{"formula": "CrPrSrO4", "sg": "I4mm, #107", "xc": "r2SCAN meta-GGA", "volumetric mass density [g cm⁻³]": 6.25, "energy relative to competing phases [meV/atom]": -28}
{"formula": "Li3Cu2P2", "sg": "P-4m2", "case": "wavelength: 633, thickness: 10", "xc": "DFT (PBEsol)", "red–green coordinate a*": -4, "b* (yellowness/blueness)": -26, "chroma √(a*² + b*²)": 26, "integrated solar absorptance A_sol of an optically flat surface [%]": 51, "luminous transmittance in daylight (10 nm film) [%]": 88, "spectral bandwidth of optical hyperbolicity [eV]": 0.00}